formula; space group; system; functional; remark; result; experimental value
tetragonal Al5Cu2Ni2Rh; P4mm; -1% equibiaxial strain in (001); r2SCAN; -; lattice strain perpendicular to the (001) planes 1.303 %; -
triclinic Ga2SeTe3Zn; P1; P1 ordered phase, 50% dissimilar pairs; PET-OMAD-S (machine-learned potential); -; cell volume per atom 28.0 Å3/atom; -
monoclinic Cs2Ge2Se5; P21/c; -; PBEsol; -; formation enthalpy -0.70 eV/atom; -
trigonal Nb2Ti3V4; P-3m1; -; HSE06; -; theoretical bandgap 0.00 eV; -
Sc4Co2NiZn; R-3m; +4.5% uniaxial strain along [1-100], other dimensions held; HSE06; -; "mean density of states in a window of roughly ±0.2 eV centred on EF 0.536 states/eV per atom; total energy per atom referenced to zero strain 17.54 meV/atom; uniaxial stress (tension positive) 7.402 GPa"; -
cubic SrZrO3; Pm-3m; -; r2SCAN; -; "crystallographic density Dx 5.268 g/cm³; average distance from each atom to its closest neighbor 2.247 Å; lattice constant a 4.150 Å; ⟨d⟩ from the Zr site to its 6 NNs 2.075 Å"; density = 5.48 g/cm³ (cubic, theoretical density), a = 4.154 Å (cubic perovskite, high-temperature phase, stable above 1360 K)
monoclinic O8Pb2Sn3; C2/m; using the Ca2Sn3O8 cell parameters; r2SCAN-L; -; theoretical bandgap 2.16 eV; -
monoclinic AlIn5P4Sb2; Cm; uniaxially strained by +1% along [010]; PBEsol; -; cell volume per atom 27.5 Å3/atom; -
RbBaCl3; P4/mbm; -; PET-OMAD-S (machine-learned potential); without LO-TO splitting; highest phonon wavenumber at q = 0 (without LO–TO splitting) 219 cm⁻¹; -
Ti4InC2O; P-6m2; -; PBEsol; -; formation enthalpy -1.32 eV/atom; -
tetragonal ordered GaAs0.875Sb0.125; I-42m; -; r2SCAN; -; cell volume per atom 23.5 Å3/atom; -
tetragonal Cr2Ta3; I4/mmm; +2.4% equibiaxial strain in (001); r2SCAN; -; cell volume per atom 15.8 Å3/atom; -